Computed values

Si(111) covered with adsorbed hydrogen, reaction SnCl4(g) + H* → SnCl3* + HCl(g) (exchange with a surface group; the two bonds swap partners) at a surface Si atom, periodic cell with a 1.15 nm² cross section; r²SCAN+rVV10 (remark: other bonds change too); zero-point correction to the barrier height measured from the adsorbed reactants: -0.10 eV; ZPE(TS) − ZPE(separated reactants): -0.09 eV; vibrational zero-point energy of the separated products relative to the separated reactants: -0.04 eV